Computed values

With r2SCAN+rVV10, we obtain for the (110) surface of monoclinic Ca2Ni3O8 (C2/m) (film 15.0 angstroms in thickness) a calculated E_g (direct) of 0.569 eV.
Calculations on the (110) surface of cubic LiTaRuSi (F-43m) (film 10.6 angstroms in thickness) with HSE06 hybrid DFT yield a work function of 3.81 eV.
With rVV10, we obtain for tetragonal BaCa3Pd (I4mm) (remark: doubtful: it includes the strain energy of another functional's geometry) an enthalpy of formation of -0.31 eV per atom.
With MACE-MPA-0 (machine-learned potential), we obtain for tetragonal WCo2Al (P4/mmm) a stiffness matrix element C44 of 149.3 GPa, a Poisson's ratio (Hill) of 0.294, a longitudinal wave velocity of the polycrystalline aggregate of 6.194 km/s, a v_t (polycrystal) of 3.343 km/s and a Θ_D (elastic) of 481.5 K.
Calculations on Ni2Co4PdPt (Pm) with HSE12s yield a magnetization M of 1.31 μB/atom.
With PET-OMat-S+D3(BJ) (machine-learned potential), we obtain for Cr substituting for Zn (site 1 of 2) in 4H-ZnS (P63mc) (1 in 16) a substitutional energy of 1.30 eV.
With N12, we obtain for cubic MnGe (P2_13) a magnetization M of 0.74 μB/atom. In experiments on it, the saturation moment per atom is 0.95 μB (B20, in a saturating field, 5 K, approximate; field-induced technical saturation above about 13 T, helimagnet, magnetization curves).
Calculations on a slab model of the (100) surface of HfTi2Al2 (slab thickness of about 7 Å, surface indexed in the ordered cell) with MS1 yield a DOS near E_F (about ±0.2 eV) of 1.058 states/eV per atom.
With HSE06 hybrid DFT, we obtain for tetragonal Fe2PdB2 (P4/mbm) a mean atomic volume of 10.0 Å³/atom.
With r2SCAN meta-GGA, we obtain for half-Heusler TaCoSn a conduction-band effective mass of 1.21 m0.
With SevenNet-l3i5 (machine-learned potential), we obtain for trigonal ScAu2Zn2Ga (P-3m1) a lowest optical-branch frequency at the BZ center (negative for an imaginary mode) of 37.89 cm⁻¹.
Calculations on substitutional Hg on the As site (site 1 of 2) in monoclinic As2Se3 (P2_1/c) (1 of 16 replaced) with r2SCAN+D3(BJ) yield a substitutional energy of 1.10 eV.
With MS0, we obtain for the (110) surface of Zr2Pt2GaBi (I-42d) (4.5 Å film) a work function of 3.85 eV.
With r2SCAN meta-GGA, we obtain for substitutional Ti on the Zr site in hexagonal Hf6Zr2Mn (P-62m) (1 of 6 replaced) a lattice parameter along the a axis of 8.211 Å, a length of lattice vector c of 3.240 Å, an avg. dopant–NN distance (11 neighbors) of 3.066 Å and a per-atom volume change ΔV/V_0 of -1.196 %.
Calculations on a neutral vacant Ni site in orthorhombic Na2NiO2 (Cmc2_1) (30-atom cell, chemical potentials of the pure elements) with HSE06 hybrid DFT (remark: doubtful: it includes the strain energy of another functional's geometry) yield an energy of formation of 4.36 eV.
Calculations on Y substituting for La in La2ScIr4Ga3 (C222) (1 in 6) with HSE06 hybrid DFT yield a DOS near E_F (about ±0.4 eV) of 0.414 states/eV per atom.